An Al–C defect pair (Al_Si–C_O) in low quartz (silicon dioxide) was studied in r²SCAN (remark: Al_Si–C_O(-1) is lower with its parts further apart), where its charge-state transition level (−2/−1) referenced to the VBM equals 5.18 eV.
Hf substituting for Nb (Hf_Nb) in Nb2O2(Se2O5)(SeO3)2 in Pc (Wyck. 2a, frac. coords. 0.35 0.49 0.89) was studied in r2SCAN with HSE06 band edges, where its charge-state transition level (−1/0) referenced to the VBM equals 0.82 eV and its charge-state transition level (−1/0) under the CBM equals 2.90 eV.
A missing Se atom (v_Se) in BiCuPdSe3 in P2_12_12_1 (Wyck. 4a, frac. coords. 0.23 0.13 0.91) was studied in HSE (remark: further charges may be stable), where its charge-state transition level (0/+2) referenced to the VBM equals 0.28 eV and its charge-state transition level (0/+2) under the CBM equals 0.72 eV.
Hf substituting for W (Hf_W) in 2H-tungsten disulphide was studied in DD-RSH-CAM (remark: this method failed its lab check on such levels), where its charge-state transition level (−1/0) referenced to the VBM equals 0.29 eV.
Interstitial Ga in Ga3AlN4 in Cm was studied in r2SCAN with HSE06 band edges, where its charge-state transition level (+1/+3) referenced to the VBM equals 2.51 eV and its charge-state transition level (+1/+3) under the CBM equals 1.22 eV.
Interstitial Ga in MgGa4O7 in C2/c was studied in r2SCAN with HSE06 band edges (remark: further charges may be stable), where its charge-state transition level (+1/+3) referenced to the VBM equals 3.27 eV and its charge-state transition level (+1/+3) under the CBM equals 1.24 eV.
Interstitial H in Ga2SbP in I-42d was studied in DD-RSH-CAM, where its charge-state transition level (−1/+1) referenced to the VBM equals 0.76 eV and its charge-state transition level (−1/+1) under the CBM equals 0.87 eV.
Cr substituting for Al (Cr_Al) in AgCd2AlTe4 in I-42m was studied in DD-RSH-CAM, where its charge-state transition level (−1/0) referenced to the VBM equals 0.56 eV and its charge-state transition level (−1/0) under the CBM equals 1.66 eV.
Within HSE, Co substituting for Ge (Co_Ge) in chalcopyrite BeGeP2 is found to have a charge-state transition level (−1/0) referenced to the VBM of 0.26 eV, a charge-state transition level (−1/0) under the CBM of 1.36 eV, a charge-state transition level (−2/−1) referenced to the VBM of 0.83 eV and a charge-state transition level (−2/−1) under the CBM of 0.79 eV.
Cl on S's site in RhSnS in P21/c was studied in HSE (remark: further charges may be stable), where its charge-state transition level (0/+1) referenced to the VBM equals 0.03 eV and its charge-state transition level (0/+1) under the CBM equals 0.52 eV.
Within r2SCAN with HSE06 band edges, Br substituting for Se (Br_Se) in chalcopyrite silver aluminum diselenide in I-42d (remark: further charges may be stable) is found to have a charge-state transition level (−1/+1) referenced to the VBM of 2.25 eV and a charge-state transition level (−1/+1) under the CBM of 0.05 eV.
Within r2SCAN with HSE06 band edges, Mn on As's site in PbAs2O6 in P-31m (remark: further charges may be stable) is found to have a charge-state transition level (−1/0) referenced to the VBM of 0.39 eV and a charge-state transition level (−1/0) under the CBM of 3.47 eV.